First-principles data

Within PET-MAD-S 1.6 (machine-learned potential), the point defect Sb_Ge in tetragonal MgYGe (I4/mmm, No. 139) (on 1 of 10 sublattice sites) is found to have a substitutional energy of -0.46 eV.
Within BEEF-vdW, the point defect Zn_Ge (7-fold site) in rhombohedral Y₂PtAl₆Ge₄ (R3̄m, No. 166) (on 1 of 16 sublattice sites) (remark: doubtful: it includes the strain energy of another functional's geometry) is found to have a substitutional energy of 0.81 eV.